At the optB88-vdW level, ordered Hg0.25Mg0.75O (space group P-4m2, tetragonal) (remark: doubtful) shows a hole eff. mass (directional harmonic avg.) of 1.093 m₀. According to HISS+SOC, ZnGa2Se2S2 (space group C2) has a hole eff. mass (directional harmonic avg.) of 0.419 m₀, a polycrystalline shear modulus in the Voigt-Reuss-Hill approximation of 31.26 GPa, an E_Hill of 78.00 GPa, a highest zone-center phonon frequency of the computed cell of 358.8 1/cm, an excess enthalpy over a mechanical mixture of I-42m ZnGa2Se4 and I-42m ZnGa2S4 of 4.478 meV per atom and a ν (Hill average) of 0.247. At the GLLB-SC level, Hf3SrBaS8 (space group Cm, monoclinic) (remark: doubtful) shows a hole eff. mass (directional harmonic avg.) of 1.890 m₀. According to DFT (PBEsol), NaLaIn2Cl6 (space group R3) (remark: doubtful) has a hole eff. mass (directional harmonic avg.) of 4.275 m₀. At the TM level, ZnLiCsO2 (space group P3m1, trigonal) (remark: doubtful: the cell isn't fully relaxed) shows a hole eff. mass (directional harmonic avg.) of 2.180 m₀. At the DFT (PBEsol) level, RhKS2 (space group R-3m, rhombohedral) shows a hole eff. mass (directional harmonic avg.) of 1.186 m₀, a polycrystalline shear modulus in the Voigt-Reuss-Hill approximation of 38.97 GPa, an E_Hill of 99.10 GPa, an elastic modulus C11 of 159.7 GPa and an elastic modulus C12 of 49.41 GPa. At the vdW-DF-cx level, Hf2TiS4Se2 (space group P-3m1, trigonal) (remark: doubtful: the gap is so narrow that the bands may be inverted) shows a hole eff. mass (directional harmonic avg.) of 0.293 m₀. At the DFT (PBEsol) level, AlIn2As2P (space group Cm, monoclinic) shows a hole eff. mass (directional harmonic avg.) of 0.117 m₀, a polycrystalline shear modulus in the Voigt-Reuss-Hill approximation of 32.46 GPa, an E_Hill of 83.44 GPa, a ν (Hill average) of 0.285 and an empirically estimated Vickers hardness of 4.901 GPa. According to DFT (PBEsol), Ga4Al2P3As3 (space group P-4m2) has a hole eff. mass (directional harmonic avg.) of 0.202 m₀, a polycrystalline shear modulus in the Voigt-Reuss-Hill approximation of 45.92 GPa, an E_Hill of 115.1 GPa, an elastic modulus C11 of 148.2 GPa and an elastic modulus C12 of 29.02 GPa. At the DFT (PBEsol) level, K2H6GeO6 (space group R-3, rhombohedral) (remark: doubtful) shows a hole eff. mass (directional harmonic avg.) of 4.246 m₀. At the DFT-LDA level, RuLiF6 (space group P312, trigonal) (remark: doubtful) shows a hole eff. mass (directional harmonic avg.) of 5.181 m₀. According to PBEsol+U, SrMg2Si2O7 (space group Imm2) (remark: doubtful) has a hole eff. mass (directional harmonic avg.) of 3.338 m₀. According to r2SCAN meta-GGA, SnCs2H6 (space group P-3m1, trigonal) (remark: doubtful) has a hole eff. mass (directional harmonic avg.) of 1.159 m₀. At the r2SCAN meta-GGA level, Li2SrO2 (space group I41/amd, tetragonal) (remark: doubtful) shows a hole eff. mass (directional harmonic avg.) of 1.728 m₀. According to TASK, Cd4HgSSe4 (space group R3m) has a hole eff. mass (directional harmonic avg.) of 0.301 m₀. At the BLYP level, Li2Cs2SSe (space group P4mm, tetragonal) (remark: doubtful) shows a hole eff. mass (directional harmonic avg.) of 1.164 m₀. At the r2SCAN meta-GGA level, ZnHgCd2Se4 (space group P-4m2, tetragonal) shows a hole eff. mass (directional harmonic avg.) of 0.171 m₀. According to r2SCAN meta-GGA, Cs2TeCl4IBr (space group I4mm) has a hole eff. mass (directional harmonic avg.) of 1.439 m₀, a highest zone-center phonon frequency of the computed cell of 261.2 1/cm and an excess enthalpy over a mechanical mixture of I4/mmm Cs2TeCl4Br2 and I4/mmm Cs2TeCl4I2 of 3.797 meV per atom. According to BLYP, Bi2Ag2RbNaK2 (space group Pm, monoclinic) has a hole eff. mass (directional harmonic avg.) of 1.491 m₀ and an excess enthalpy over a mechanical mixture of Pm K3RbAg2Bi2 and Pm Na3RbAg2Bi2 of 2.470 meV per atom. At the r2SCAN meta-GGA level, AgYSe2 (space group P-421m, tetragonal) shows a hole eff. mass (directional harmonic avg.) of 0.559 m₀. According to HSE06 hybrid DFT, CdPb3S4 (space group Pmmm, orthorhombic) has a hole eff. mass (directional harmonic avg.) of 0.118 m₀. At the DFT (PBEsol) level, HfCa2Ba4O8 (space group I4/mmm, tetragonal) shows a hole eff. mass (directional harmonic avg.) of 0.872 m₀ and a highest zone-center phonon frequency of the computed cell of 569.6 1/cm. According to DFT (PBEsol), ordered Zn0.5Cd0.5Cl2 (space group P2221, orthorhombic) has a hole eff. mass (directional harmonic avg.) of 1.207 m₀. At the DFT (PBEsol) level, CdZn3Mg2Se4Te2 (space group Cm, monoclinic) shows a hole eff. mass (directional harmonic avg.) of 0.322 m₀, a polycrystalline shear modulus in the Voigt-Reuss-Hill approximation of 18.01 GPa, an E_Hill of 48.18 GPa, a highest zone-center phonon frequency of the computed cell of 315.8 1/cm, an excess enthalpy over a mechanical mixture of P3m1 MgZn2Se2Te and P3m1 MgCd2Se2Te of 2.218 meV per atom and a ν (Hill average) of 0.338.